DFT results

| compound | symmetry | functional | energy of formation [eV/atom] |
|---|---|---|---|
| Pb3S2Se | Cmmm | DFT-PBE | -0.54 |
| hexagonal Ir2GaPb | P-6m2 | PET-OMAD-S (machine-learned potential) | 0.13 |